According to a collision-limit estimate on PBE0-D3(BJ), the gas-phase reaction Ti(C5Me5)(OMe)3 → Ti(OMe)3 + C5Me5 (remark: not checked against measurements) has a log10 of an upper bound on the high-pressure rate constant in s⁻¹ (200 °C) of -6.9, a log10 of an upper bound on the high-pressure rate constant in s⁻¹ (300 °C) of -1.6 and a log10 of an upper bound on the high-pressure rate constant in s⁻¹ (400 °C) of 2.0. At the a collision-limit estimate on r²SCAN-D4//PBE0-D3(BJ) level, the gas-phase reaction SnH(NMe2)3 → Sn(NMe2)3 + H (remark: not checked against measurements) shows a log10 of an upper bound on the high-pressure rate constant in s⁻¹ (200 °C) of -10.8, a log10 of an upper bound on the high-pressure rate constant in s⁻¹ (300 °C) of -6.0 and a log10 of an upper bound on the high-pressure rate constant in s⁻¹ (400 °C) of -2.6. At the a collision-limit estimate on PBE0-D3(BJ) level, the gas-phase reaction ReBr5 → ReBr4 + Br (remark: not checked against measurements; a ground state's spin is unsure) shows a log10 of an upper bound on the high-pressure rate constant in s⁻¹ (200 °C) of -4.9, a log10 of an upper bound on the high-pressure rate constant in s⁻¹ (300 °C) of -1.0 and a log10 of an upper bound on the high-pressure rate constant in s⁻¹ (400 °C) of 1.6. According to a collision-limit estimate on ωB97M-V//PBE0-D3(BJ), the gas-phase reaction BCl2(NCO) → BCl2 + NCO (remark: not checked against measurements) has a log10 of an upper bound on the high-pressure rate constant in s⁻¹ (200 °C) of -43.1, a log10 of an upper bound on the high-pressure rate constant in s⁻¹ (300 °C) of -32.3 and a log10 of an upper bound on the high-pressure rate constant in s⁻¹ (400 °C) of -24.8. According to a collision-limit estimate on PBE0-D3(BJ), the gas-phase reaction Te(iPr)Cl → TeCl + iPr (remark: not checked against measurements; spin-orbit coupling is treated only roughly) has a log10 of an upper bound on the high-pressure rate constant in s⁻¹ (200 °C) of -3.4, a log10 of an upper bound on the high-pressure rate constant in s⁻¹ (300 °C) of 0.4 and a log10 of an upper bound on the high-pressure rate constant in s⁻¹ (400 °C) of 3.1. According to a collision-limit estimate on CCSD(T)//PBE0-D3(BJ), the gas-phase reaction Pt(CO)3(PMe3) → Pt(CO)3 + PMe3 (remark: not checked against measurements) has a log10 of an upper bound on the high-pressure rate constant in s⁻¹ (200 °C) of 6.6, a log10 of an upper bound on the high-pressure rate constant in s⁻¹ (300 °C) of 8.7 and a log10 of an upper bound on the high-pressure rate constant in s⁻¹ (400 °C) of 10.2. At the a collision-limit estimate on ωB97M-V//PBE0-D3(BJ) level, the gas-phase reaction InF3(NH3) → InF3 + NH3 (remark: not checked against measurements) shows a log10 of an upper bound on the high-pressure rate constant in s⁻¹ (200 °C) of 1.7, a log10 of an upper bound on the high-pressure rate constant in s⁻¹ (300 °C) of 4.3 and a log10 of an upper bound on the high-pressure rate constant in s⁻¹ (400 °C) of 6.2. At the a collision-limit estimate on ωB97M(2)//PBE0-D3(BJ) level, the gas-phase reaction Pb(NEtMe)2 → Pb(NEtMe) + NEtMe (remark: not checked against measurements) shows a log10 of an upper bound on the high-pressure rate constant in s⁻¹ (200 °C) of -1.7, a log10 of an upper bound on the high-pressure rate constant in s⁻¹ (300 °C) of 2.1 and a log10 of an upper bound on the high-pressure rate constant in s⁻¹ (400 °C) of 4.8. At the a collision-limit estimate on PBE0-D3(BJ) level, the gas-phase reaction BMe2(SiH3) → BMe(SiH3) + Me (remark: not checked against measurements) shows a log10 of an upper bound on the high-pressure rate constant in s⁻¹ (200 °C) of -27.0, a log10 of an upper bound on the high-pressure rate constant in s⁻¹ (300 °C) of -19.1 and a log10 of an upper bound on the high-pressure rate constant in s⁻¹ (400 °C) of -13.6. According to a collision-limit estimate on PBE0-D3(BJ), the gas-phase reaction MgCp2(NHMe2) → MgCp2 + HNMe2 (remark: not checked against measurements) has a log10 of an upper bound on the high-pressure rate constant in s⁻¹ (200 °C) of 11.9 and a log10 of an upper bound on the high-pressure rate constant in s⁻¹ (300 °C) of 13.0. At the a collision-limit estimate on ωB97M(2)//PBE0-D3(BJ) level, the gas-phase reaction Ca(iPr-amd)2 → Ca(iPr-amd) + iPr-amd (iPr-amd: N,N'-diisopropylacetamidinato) (remark: not checked against measurements) shows a log10 of an upper bound on the high-pressure rate constant in s⁻¹ (200 °C) of -26.4, a log10 of an upper bound on the high-pressure rate constant in s⁻¹ (300 °C) of -18.2 and a log10 of an upper bound on the high-pressure rate constant in s⁻¹ (400 °C) of -12.4. At the a collision-limit estimate on ωB97M-V//PBE0-D3(BJ) level, the gas-phase reaction ZnCl → Zn + Cl (remark: not checked against measurements) shows a log10 of an upper bound on the high-pressure rate constant in s⁻¹ (200 °C) of -9.0, a log10 of an upper bound on the high-pressure rate constant in s⁻¹ (300 °C) of -5.0 and a log10 of an upper bound on the high-pressure rate constant in s⁻¹ (400 °C) of -2.2.